First-principles data

Crystal  Space group  Case  Functional  Remark  Magnetic moment [μB per atom]
Ni5Pd2Fe  I4/mmm, no. 139  (100) facet, 9.1 Å thin film  HSE06  -  1.1
Ru4CrTi3  P4/mmm, no. 123  (110) facet, 6.4 Å thin film  r2SCAN  -  0.3
MnAgO2  C2/m, no. 12  (100) facet, 10.7 Å thin film  PBEsol+SOC  not the ground state  1.0
Pt5Fe  P-62m, no. 189  -  v2-sregTM  -  0.9